First-principles data

Task: estimate the r2SCAN result for the (010) surface of TlF3 (Pnma) (3.5 Å film).
Answer: electron affinity 7.02 eV

Q: What does r2SCAN+D3(BJ)-ATM give for a Rb2PdSSe(100) slab (Cmc21) (3.7 Å thick layer)?
A: The electron affinity is 2.16 eV.